Calculated properties

crystal; space group; functional; result; experiment
Er2CBi; P63/mmc; r2SCAN; "D_calc 10.55 g/cm^3; energy relative to competing phases 10 meV per atom; density of states at the Fermi level 0.25 per eV per atom"; -
La2Yb2Sb3; I213; r2SCAN; "D_calc 7.52 g/cm^3; energy relative to competing phases 45 meV per atom; cohesion energy 4.06 eV/atom; density of states at the Fermi level 0.82 per eV per atom"; -
HgAs2; P63/mmc; HSE06+D3; "D_calc 7.69 g/cm^3; energy relative to competing phases 81 meV per atom"; -
Li2PbO2; Fdd2; PBE; "D_calc 6.28 g/cm^3; energy relative to competing phases 117 meV per atom; cohesion energy 3.91 eV/atom"; -
C15 SrPt2; -; r2SCAN; "D_calc 13.27 g/cm^3; energy relative to competing phases -74 meV per atom; cohesion energy 5.33 eV/atom; density of states at the Fermi level 0.67 per eV per atom"; density = 13.65 g/cm³ (Cu2Mg type (C15))
VGaAl2; P42/mmc; r2SCAN; "D_calc 5.08 g/cm^3; cohesion energy 3.97 eV/atom; density of states at the Fermi level 0.176 per eV per atom"; -
MoMnRuRh; P4mm; r2SCAN; "D_calc 10.41 g/cm^3; energy relative to competing phases 84 meV per atom; cohesion energy 5.29 eV/atom; density of states at the Fermi level 0.77 per eV per atom"; -
Gd3TiBi5; P63/mcm; r2SCAN+rVV10; "D_calc 10.57 g/cm^3; energy relative to competing phases 37 meV per atom; cohesion energy 4.16 eV/atom; density of states at the Fermi level 0.33 per eV per atom"; -
TlCuHfTe3; Cmcm; r2SCAN+rVV10; "D_calc 8.28 g/cm^3; energy relative to competing phases -6 meV per atom; cohesion energy 4.07 eV/atom"; -
Rb3LuF6; P21/c; r2SCAN; "D_calc 4.63 g/cm^3; cohesion energy 4.73 eV/atom"; -
CaPd2B2C; I4/mmm; PBEsol; "D_calc 6.32 g/cm^3; density of states at the Fermi level 0.20 per eV per atom"; -
InGaSe3; Cc; r2SCAN; "D_calc 5.03 g/cm^3; energy relative to competing phases 14 meV per atom; cohesion energy 3.26 eV/atom"; -
Ba2TaSbO6; R3; r2SCAN; "D_calc 6.93 g/cm^3; cohesion energy 5.87 eV/atom"; -
KNaB10C2; I4/m; r2SCAN; "D_calc 2.36 g/cm^3; energy relative to competing phases 17 meV per atom; cohesion energy 5.83 eV/atom"; -
NaZnInTe3; Cc; r2SCAN; "D_calc 4.68 g/cm^3; energy relative to competing phases 33 meV per atom; cohesion energy 2.62 eV/atom"; -
Na2BaSiO4; I-42m; PBEsol; D_calc 4.10 g/cm^3; -
ZrTi2Ta; C2/m; r2SCAN; "D_calc 8.09 g/cm^3; cohesion energy 5.59 eV/atom; density of states at the Fermi level 1.488 per eV per atom"; -
SrCa3Pd; Pm-3m; PBEsol; "D_calc 2.86 g/cm^3; density of states at the Fermi level 0.68 per eV per atom"; -
SiB3N3H4; Cm; r2SCAN+rVV10; "D_calc 1.47 g/cm^3; energy relative to competing phases 16 meV per atom; cohesion energy 5.07 eV/atom"; -
Li2CuAl; P4/nmm; r2SCAN+rVV10; "D_calc 3.02 g/cm^3; cohesion energy 2.93 eV/atom; density of states at the Fermi level 0.28 per eV per atom"; -
BaTl2Sb2; P-6m2; r2SCAN+rVV10; "D_calc 7.06 g/cm^3; energy relative to competing phases 112 meV per atom; cohesion energy 2.93 eV/atom; density of states at the Fermi level 0.10 per eV per atom"; -
Ca3GeSe4; Pmn21; r2SCAN+rVV10; "D_calc 4.12 g/cm^3; energy relative to competing phases 16 meV per atom; cohesion energy 4.49 eV/atom"; -
K2Ga2As2O7; Imm2; r2SCAN+rVV10; "D_calc 3.46 g/cm^3; energy relative to competing phases 30 meV per atom; cohesion energy 4.46 eV/atom"; -
RbSm2CuSe4; Cmcm; PBEsol; D_calc 6.02 g/cm^3; -